Calculated properties

According to rev-vdW-DF2, monoclinic Pt4S3Se4Te [Pm, #6] (-1% (001) biaxial strain) has an energy relative to the unstrained cell of 1.293 meV/atom and a mean in-plane stress, positive in tension of -0.918 GPa. At the GGA-PBE level, ZnTe (+1.6% strain along the [001] axis, no transverse cell relaxation) shows an energy relative to the unstrained cell of 1.318 meV/atom and a uniaxial stress, positive in tension of 0.998 GPa. At the PET-OMAD-S (machine-learned potential) level, TiMn2 [P63/mmc] (+1.5% uniaxial strain along [1-100]) shows an energy relative to the unstrained cell of 1.230 meV/atom and a uniaxial stress, positive in tension of 2.144 GPa. According to EAM (force field), TaNi3 [Pmmn] (+1% uniaxial strain along [001]) has an energy relative to the unstrained cell of 0.682 meV/atom and a uniaxial stress, positive in tension of 1.799 GPa.